Calculated properties

DFT (r2SCAN) predicts that a freestanding 1.78 nm (110) film of Mo (Im-3m) (8 atomic layers thick, top surface covered by an ordered nitrogen overlayer at 7.1 atoms nm⁻²) (remark: not checked against measurements) has an adsorption energy per N atom (against ½ N2, negative if bound, without zero-point energy) of -1.65 eV.